transition-state theory on r2SCAN+rVV10 (no better than guessing on published processes) predicts that the initial uptake of trimethylaluminium after the inhibitor (dimethylamino)trimethylsilane (100 Pa; a full layer wherever it stays) on bare Cu(111) versus amorphous SiO2 with 4.1 OH per nm² (precursor at 10 Pa) (remark: this method missed its lab check on sticking probabilities; first steps on ideal surfaces, not a film's selectivity; one patch of a glass that a learned potential made; the limits are for a further step that takes 1 s or no time; the slab has a lower form; this approach missed its lab check on selectivity; uptake on Cu(111) may be too high; uptake on SiO2 is rough) has a lower estimate of log10 of the relative uptake rate, Cu(111) vs. SiO2, at T = 150 °C of 10.7, a lower estimate of log10 of the relative uptake rate, Cu(111) vs. SiO2, at T = 250 °C of 9.2, an upper limit of the common logarithm of the uptake rate on Cu(111) divided by that on SiO2, 150 °C of 13.3 and an upper limit of the common logarithm of the uptake rate on Cu(111) divided by that on SiO2, 250 °C of 12.2.